Calculations on Co-site Fe (FeCo) (6-fold site) in tricobalt tetrasulfide (I41/amd, no. 141) (1 in 12) with GGA-PBEsol yield a net spin magnetization integrated over the cell of 0.592 μ_B and a largest local magnetic moment (spin contribution) of 0.556 μ_B.
Calculations on a neutral Ti-site vacancy (VTi) in hafnium titanate (P21212, no. 18) (24-atom cell) with GGA-PBEsol yield a net spin magnetization integrated over the cell of 4 μ_B and a largest local magnetic moment (spin contribution) of 0.561 μ_B.
With GGA-PBEsol, we obtain for N-site S (SN) (next to 1 Ge and 2 Si) in GeSiN2O (P21, no. 4) (12.5% S) a net spin magnetization integrated over the cell of 1 μ_B and a largest local magnetic moment (spin contribution) of 0.135 μ_B.
Calculations on a neutral Na-site vacancy (VNa) in NaNCO (R3m, no. 160) (52-atom cell) with r2SCAN+D4 yield a net spin magnetization integrated over the cell of 1 μ_B and a largest local magnetic moment (spin contribution) of 0.040 μ_B.
Calculations on S-site P (PS) (3-fold site) in a sheet of bismuth sulfide (4.76% P) with LDA yield a net spin magnetization integrated over the cell of 0.963 μ_B and a largest local magnetic moment (spin contribution) of 0.253 μ_B.
With GGA-PBE, we obtain for a neutral Sb-site vacancy (VSb) in SbFeO3 (R3c, no. 161) (30-atom cell) (remark: doubtful) a net spin magnetization integrated over the cell of 0.487 μ_B and a largest local magnetic moment (spin contribution) of 3.997 μ_B.
Calculations on a neutral Sr-site vacancy (VSr) (9-fold site) in strontium disilicide (Pnma, no. 62) (24-atom cell) with PBE+D4 (remark: doubtful: the moment doesn't fit the electron count, so bands are partly filled on this k-mesh) yield a net spin magnetization integrated over the cell of 0.702 μ_B and a largest local magnetic moment (spin contribution) of 0.173 μ_B.
Calculations on a neutral N vacancy (site 4 of 4) in Zn2SnGeN4 (Pc) (32-atom cell) with PBEsol+U (remark: doubtful: the moment doesn't fit the electron count, so bands are partly filled on this k-mesh) yield a net spin magnetization integrated over the cell of 0.624 μ_B and a largest local magnetic moment (spin contribution) of 0.103 μ_B.
With GGA-PBEsol, we obtain for a neutral In-site vacancy (VIn) (site 2 of 3) in InGaP2 (Pm, no. 6) (24-atom cell) (remark: doubtful) a net spin magnetization integrated over the cell of 0.184 μ_B and a largest local magnetic moment (spin contribution) of 0.059 μ_B.
Calculations on Cu substituting for Zn in rutile ZnF2 (P42/mnm) (1 in 8) with GGA-PBE yield a net spin magnetization integrated over the cell of 1 μ_B and a largest local magnetic moment (spin contribution) of 0.727 μ_B.
With LDA, we obtain for Ge-site Ga (GaGe) (next to 1 S and 2 Se) in SnGe3SSe3 (Pm, no. 6) (1 in 12) a net spin magnetization integrated over the cell of 0.999 μ_B and a largest local magnetic moment (spin contribution) of 0.426 μ_B.
Calculations on Ni-site Fe (FeNi) in IrCo2NiAl4 (P4/mmm, no. 123) (1 in 4) with LDA (remark: doubtful) yield a net spin magnetization integrated over the cell of 0.003 μ_B.
Calculations on a neutral Si-site vacancy (VSi) (site 5 of 5) in SnSi5C6 (P3m1, no. 156) (36-atom cell) with rSCAN (remark: doubtful: the moment doesn't fit the electron count, so bands are partly filled on this k-mesh) yield a net spin magnetization integrated over the cell of 3.747 μ_B and a largest local magnetic moment (spin contribution) of 0.449 μ_B.
With GGA-PBEsol, we obtain for neutral antisite Co on the Al sublattice (CoAl) (10-fold site) in EuCoPdAl9 (P-6m2, no. 187) (24-atom cell) a net spin magnetization integrated over the cell of 13.62 μ_B and a largest local magnetic moment (spin contribution) of 6.567 μ_B.
With GGA-PBEsol, we obtain for a neutral W-site vacancy (VW) in scheelite strontium tungstate (I41/a, no. 88) (24-atom cell) a net spin magnetization integrated over the cell of 6 μ_B.
Calculations on neutral F at an interstitial site (F_{i}) in PtSSe (P3m1, no. 156) (24-atom cell) with PBE+D3(BJ) (remark: doubtful) yield a net spin magnetization integrated over the cell of 0.248 μ_B and a largest local magnetic moment (spin contribution) of 0.013 μ_B.
With GGA-PBE, we obtain for a neutral Ga interstitial in GaAlN2 (P3m1) (32-atom cell) (remark: doubtful: the moment doesn't fit the electron count, so bands are partly filled on this k-mesh) a net spin magnetization integrated over the cell of 0.873 μ_B and a largest local magnetic moment (spin contribution) of 0.178 μ_B.
Calculations on a neutral In vacancy in Al3InN4 (P-43m) (32-atom cell) with GGA-PBEsol yield a net spin magnetization integrated over the cell of 3 μ_B and a largest local magnetic moment (spin contribution) of 0.229 μ_B.
With GGA-PBEsol, we obtain for K-site Ba (BaK) in KO3Cl phase II (1 in 7) (remark: doubtful: the moment doesn't fit the electron count, so bands are partly filled on this k-mesh) a net spin magnetization integrated over the cell of 0.560 μ_B and a largest local magnetic moment (spin contribution) of 0.041 μ_B.
With WC, we obtain for Pb substituting for Bi in rhombohedral BiFeO3 (R3c) (1 in 6) a net spin magnetization integrated over the cell of 1 μ_B and a largest local magnetic moment (spin contribution) of 3.459 μ_B.
With PBE+D3(BJ), we obtain for Zn-site Au (AuZn) in MgZnGe2O6 (R3, no. 146) (1 in 4) a net spin magnetization integrated over the cell of 1 μ_B and a largest local magnetic moment (spin contribution) of 0.488 μ_B.
Calculations on neutral antisite Zn on the Ge sublattice (ZnGe) in zinc germanium nitride (P3m1, no. 156) (36-atom cell) with GGA-PBEsol (remark: doubtful) yield a net spin magnetization integrated over the cell of 0.115 μ_B and a largest local magnetic moment (spin contribution) of 0.024 μ_B.
With GGA-PBEsol, we obtain for Te-site Bi (BiTe) in Pb2STe (R-3m, no. 166) (1 in 7) (remark: doubtful) a net spin magnetization integrated over the cell of 0.924 μ_B and a largest local magnetic moment (spin contribution) of 0.188 μ_B.
With GGA-PBEsol, we obtain for a neutral Al-site vacancy (VAl) (site 3 of 3) in TiAl3O6 (R3, no. 146) (40-atom cell) a net spin magnetization integrated over the cell of 1 μ_B and a largest local magnetic moment (spin contribution) of 0.327 μ_B.
With r²SCAN, we obtain for neutral antisite Mo on the S sublattice (MoS) (next to 3 Mo) in WMoS4 (P-6m2, no. 187) (24-atom cell) a net spin magnetization integrated over the cell of 2 μ_B and a largest local magnetic moment (spin contribution) of 2.047 μ_B.
With r2SCAN+D4, we obtain for a neutral Zn-site vacancy (VZn) in MgZnO2 (R-3m, no. 166) (32-atom cell) a net spin magnetization integrated over the cell of 2 μ_B and a largest local magnetic moment (spin contribution) of 0.288 μ_B.
With GGA-PBE, we obtain for neutral antisite Ga on the vanadium sublattice (Ga_{V}) in Sr2GaVO6 (Fm-3m, no. 225) (40-atom cell) (remark: doubtful) a net spin magnetization integrated over the cell of 0.199 μ_B and a largest local magnetic moment (spin contribution) of 0.016 μ_B.
Calculations on a neutral F-site vacancy (v_{F}) in rutile-type vanadium(II) fluoride (under +0.5% of biaxial strain in the (001) plane, 24-atom cell) with GGA-PBEsol yield a net spin magnetization integrated over the cell of 24.93 μ_B and a largest local magnetic moment (spin contribution) of 2.797 μ_B.
With WC, we obtain for Y-site Ca (CaY) in a sheet of YInSSe2 (25% Ca) (remark: doubtful: the moment doesn't fit the electron count, so bands are partly filled on this k-mesh) a net spin magnetization integrated over the cell of 0.570 μ_B and a largest local magnetic moment (spin contribution) of 0.058 μ_B.
Calculations on N substituting for O in CdO (Fm-3m) (1 in 16) with PBE+D3(BJ) (remark: doubtful: the moment doesn't fit the electron count, so bands are partly filled on this k-mesh) yield a net spin magnetization integrated over the cell of 0.852 μ_B and a largest local magnetic moment (spin contribution) of 0.332 μ_B.
Calculations on a neutral Se-on-Mo antisite (site 1 of 4) in Mo4SSe7 (P3m1) (36-atom cell) with LDA yield a net spin magnetization integrated over the cell of 0.000 μ_B and a largest local magnetic moment (spin contribution) of 0.001 μ_B.
With PBEsol+U, we obtain for a neutral Pb-site vacancy (VPb) (site 4 of 5) in Pb5HfTi4O15 (Cm, no. 8) (25-atom cell) (remark: doubtful) a net spin magnetization integrated over the cell of 0.002 μ_B.